Computed values

Crystal  Case  Method  Remark  Result
GaAs (F-43m) with F on 3.12% of the As sites (6.9×10²⁰ cm⁻³)  periodically repeated neutral impurities of C2v symmetry, r2SCAN lattice of the pure host, spin-orbit coupling not included  TASK on r2SCAN geometries  not checked against measurements  shift on doping of the lowest level into which the valence band edge splits -0.134 eV; spectral weight of the lowest level into which the valence band edge splits 57 %; shift on doping of the second-lowest level into which the valence band edge splits 0.017 eV; spectral weight of the second-lowest level into which the valence band edge splits 30 %
Mo_Mg-doped MgZnO2 (Pmc2_1, 3.12% of Mg sites, 6.6×10^20 cm^-3)  ordered alloy, periodic array of neutral dopants, at the undoped r2SCAN lattice, site symmetry 1, no spin-orbit coupling  LAK on r2SCAN geometries  not checked against measurements; another form is close in energy, and other methods may prefer it  shift on doping of the lowest level into which the valence band edge splits (majority spin) -0.059 eV; spectral weight of the lowest level into which the valence band edge splits (majority spin) 32 %; shift on doping of the second-lowest level into which the valence band edge splits (majority spin) 0.019 eV; spectral weight of the second-lowest level into which the valence band edge splits (majority spin) 55 %
P-substituted ZnO (P63mc, Zn-site dopant fraction 1.39%, dopant density 5.9×10²⁰ cm⁻³)  periodic impurity array (q = 0), undoped r2SCAN latt. params., site sym. 3m, w/o SOC  LAK on r2SCAN geometries  not checked against measurements  shift on doping of the lowest level into which the valence band edge splits -0.314 eV; spectral weight of the lowest level into which the valence band edge splits 20 %; shift on doping of the second-lowest level into which the valence band edge splits 0.110 eV; spectral weight of the second-lowest level into which the valence band edge splits 67 %
2H-MoS2 (P63/mmc) with Ti on 2% of the Mo sites (3.7×10²⁰ cm⁻³)  bulk layered crystal, periodic array of neutral dopants, at the undoped r2SCAN+rVV10 lattice, no spin-orbit coupling  TASK on r2SCAN+rVV10 geometries  not checked against measurements; its carriers just fill a band of the ordered array, and might be free in a random alloy  shift on doping of the lowest level into which the valence band edge splits -0.425 eV; spectral weight of the lowest level into which the valence band edge splits 14 %; shift on doping of the second-lowest level into which the valence band edge splits 0.112 eV; spectral weight of the second-lowest level into which the valence band edge splits 85 %
BP (F-43m) with Mg on 6.25% of the B sites (2.7×10²¹ cm⁻³)  periodic array of neutral dopants, at the undoped r2SCAN lattice, no spin-orbit coupling  HSE06 on r2SCAN geometries  not checked against measurements; its carriers are neither clearly free nor bound; the valence band edge is ill-defined  shift on doping of the lowest level into which the valence band edge splits -1.136 eV; spectral weight of the lowest level into which the valence band edge splits 27 %; shift on doping of the second-lowest level into which the valence band edge splits 0.647 eV; spectral weight of the second-lowest level into which the valence band edge splits 67 %
3C-SiC (F-43m) with Mg on 6.25% of the Si sites (3.0×10²¹ cm⁻³)  periodic array of neutral dopants, at the undoped r2SCAN lattice, no spin-orbit coupling  LAK on r2SCAN geometries  not checked against measurements; its carriers are neither clearly free nor bound; the valence band edge is ill-defined  shift on doping of the lowest level into which the valence band edge splits (minority spin) -0.370 eV; spectral weight of the lowest level into which the valence band edge splits (minority spin) 49 %; shift on doping of the second-lowest level into which the valence band edge splits (minority spin) 0.725 eV; spectral weight of the second-lowest level into which the valence band edge splits (minority spin) 47 %
Be-substituted 3C-SiC (F-43m) at a doping level of 1.5×10²¹ atoms/cm³ (3.12% of C lattice positions)  periodic impurity array (q = 0), undoped r2SCAN latt. params., site sym. -42m, w/o SOC  HSE06 on r2SCAN geometries  not checked against measurements; another form is close in energy, and other methods may prefer it; the valence band edge is ill-defined  shift on doping of the lowest level into which the valence band edge splits (majority spin) -0.329 eV; spectral weight of the lowest level into which the valence band edge splits (majority spin) 61 %; shift on doping of the second-lowest level into which the valence band edge splits (majority spin) 0.778 eV; spectral weight of the second-lowest level into which the valence band edge splits (majority spin) 37 %
MgZnO2 (Pmc21) with Hf on 12.5% of the Zn sites (2.6×10²¹ cm⁻³)  ordered alloy, periodic array of neutral dopants, at the undoped r2SCAN lattice, no spin-orbit coupling  r²SCAN  not checked against measurements; the host is distorted throughout the cell  shift on doping of the lowest level into which the valence band edge splits -0.485 eV; spectral weight of the lowest level into which the valence band edge splits 14 %; shift on doping of the second-lowest level into which the valence band edge splits -0.115 eV; spectral weight of the second-lowest level into which the valence band edge splits 49 %